Simulation summary

Calculations on Pt2TeSe [R3m] with phonons alone in PBEsol, at 300 K yield a 300 K mean free path of conduction electrons of 7.4 nm. Calculations on HfSb2 (hafnium diantimonide) [I4/mcm, tetragonal] with phonons alone in PBEsol, at 300 K yield a 300 K mean free path of conduction electrons of 15.9 nm. Calculations on Cu2RbS2 [I4/mmm, tetragonal] with phonons alone in PBEsol, at 300 K yield a 300 K mean free path of conduction electrons of 5.6 nm. Calculations on HfTaH4 [P4/mmm] with phonons alone in PBEsol, at 300 K yield a 300 K mean free path of conduction electrons of 5.2 nm.